r2SCAN+rVV10 run on Mn2OF2 (space group P-3m1) finished: energy cost of exfoliation per unit area (ΔE_exf) = 26.5 meV/Å^2, exfoliation energy E_exf (dispersion term omitted) = 9.4 meV/Å^2
r2SCAN+rVV10 run on Tl2CdO2Cl4 (space group C2/m) finished: energy cost of exfoliation per unit area (ΔE_exf) = 13.2 meV/Å^2
r2SCAN+rVV10 run on Sc2GeBr2 (space group R-3m) finished: energy cost of exfoliation per unit area (ΔE_exf) = 14.1 meV/Å^2
r2SCAN+rVV10 run on GdSBr (space group Pmmn) finished: energy cost of exfoliation per unit area (ΔE_exf) = 13.2 meV/Å^2
r2SCAN+rVV10 run on Sc2CBr2 (space group R-3m) finished: energy cost of exfoliation per unit area (ΔE_exf) = 16.5 meV/Å^2, exfoliation energy E_exf (dispersion term omitted) = 2.3 meV/Å^2
vdW-DF-cx run on LiTi2S4 (space group P3m1) finished: energy cost of exfoliation per unit area (ΔE_exf) = 24.5 meV/Å^2
r2SCAN+rVV10 run on CoBrCl (space group P222_1) finished: energy cost of exfoliation per unit area (ΔE_exf) = 12.6 meV/Å^2
r2SCAN+D4 run on Pt2Te3 (space group Pmmn) finished: energy cost of exfoliation per unit area (ΔE_exf) = 17.5 meV/Å^2
r2SCAN+rVV10 run on α-SnSe finished: energy cost of exfoliation per unit area (ΔE_exf) = 32.1 meV/Å^2, exfoliation energy E_exf (dispersion term omitted) = 16.0 meV/Å^2
r2SCAN+rVV10 run on 1T-Nb2CS2 finished: energy cost of exfoliation per unit area (ΔE_exf) = 25.3 meV/Å^2
r2SCAN+rVV10 run on ScZrTe4 (space group P2/m) finished: energy cost of exfoliation per unit area (ΔE_exf) = 22.7 meV/Å^2, exfoliation energy E_exf (dispersion term omitted) = 8.1 meV/Å^2
r2SCAN+rVV10 run on InTiSBr5 (space group P2/m), orbitals: Br In S Ti finished: energy cost of exfoliation per unit area (ΔE_exf) = 12.1 meV/Å^2, Br s-projected share of the highest occupied states of the isolated monolayer = 0.0 %, proportion of bromine p states at the top of the valence band of a free-standing single layer = 51 %, In s-projected share of the highest occupied states of the isolated monolayer = 0.0 %, proportion of indium p states at the top of the valence band of a free-standing single layer = 0.0 %, S s-projected share of the highest occupied states of the isolated monolayer = 0.0 %
r2SCAN+rVV10 run on 1T-ZrTe2 finished: energy cost of exfoliation per unit area (ΔE_exf) = 21.0 meV/Å^2
vdW-DF3-opt2 run on La2TeBr2 (space group R-3m) finished: energy cost of exfoliation per unit area (ΔE_exf) = 13.6 meV/Å^2